DFT (r2SCAN) predicts that tetragonal VMo4Cr (P4/mmm) has a product of resistivity and electron mean free path along the least favourable axis of 7.52 ×10⁻¹⁶ Ω m².
DFT (r2SCAN) gives monoclinic Zr2V4Zn3C3 (C2/c) a product of resistivity and electron mean free path along the least favourable axis of 36.5 ×10⁻¹⁶ Ω m² and a degree of spin polarization of the current of -3 %.
DFT (r2SCAN) gives hexagonal SrC8 (P6/mmm) a product of resistivity and electron mean free path along the least favourable axis of 78.1 ×10⁻¹⁶ Ω m².
DFT (r2SCAN) gives orthorhombic SrRh2Si (Pmmn) a product of resistivity and electron mean free path along the least favourable axis of 49.8 ×10⁻¹⁶ Ω m².
DFT (r2SCAN) predicts that Y2Rh5CuSi2 (P4/mbm) has a product of resistivity and electron mean free path along the least favourable axis of 31.3 ×10⁻¹⁶ Ω m².
DFT (r2SCAN) gives orthorhombic Zr3N2 (Immm) a product of resistivity and electron mean free path along the least favourable axis of 22.6 ×10⁻¹⁶ Ω m².
DFT (r2SCAN) predicts that trigonal ZrTi3C2 (P-3m1) has a product of resistivity and electron mean free path along the least favourable axis of 25.5 ×10⁻¹⁶ Ω m² and a degree of spin polarization of the current of -10 %.
DFT (r2SCAN) predicts that Rb3Na4Au4 (Immm) has a product of resistivity and electron mean free path along the least favourable axis of 66.6 ×10⁻¹⁶ Ω m².